crystal	symmetry	theory	E$_{mix}$ (ref. GaAl$_4$Sb$_5$ and GaIn$_4$Sb$_5$, both Imm2) [meV atom⁻¹]
GaAlIn3Sb5	Cm	DFT-PBEsol	1.874